DFT results

crystal; symmetry; case; method; remark; structural energy difference relative to the R32 form [meV/atom]
SnO2; P6222, no. 180; -; rigid-ion Morse (force field); -; -95.76
YAlO3; R-3c, no. 167; -; PBE; doubtful: it includes the strain energy of another functional's geometry; -207.6
ZnSnO3; R32, no. 155; optimized starting from the rhombohedral R3 phase; rigid-ion Morse (force field); -; 0.000